Crystal	Symmetry	Case	Functional	Result
BaCd$_{4}$La	F-43m	-	GGA-PBEsol	ΔE$_{f}$ -0.30 eV per atom
Ag2Nb3S6Te	Amm2	+1.5% biaxial strain in the (001) plane	r²SCAN	DOS near E$_{F}$ (about ±0.4 eV) 0.368 states/eV per atom; strain energy 4.878 meV atom⁻¹; mean biaxial stress (tension positive) 2.693 GPa
BaFe2S3	Cmcm	-	AM05	DOS near E$_{F}$ (about ±0.4 eV) 0.571 states/eV per atom
NbPtSe$_{4}$	P2/m	-	GGA-PBE	DOS near E$_{F}$ (about ±0.2 eV) 0.608 states/eV per atom
Pd3PtSe4S4	P-1	+3% biaxial strain in the (001) plane	rSCAN	computed bandgap energy 0.00 eV
ordered Cd$_{0.5}$Hg$_{0.5}$Te	P3m1	-	Stillinger-Weber (force field)	V/N 33.8 Å³/atom
Co$_{6}$TiSiGe$_{5}$	P6mm	-	PET-OMat-S (machine-learned potential)	ΔE$_{f}$ -0.31 eV per atom
SnGe$_{2}$C$_{3}$	Cc	P1 order	PET-MAD-S 1.6 (machine-learned potential)	ΔE$_{f}$ 0.51 eV per atom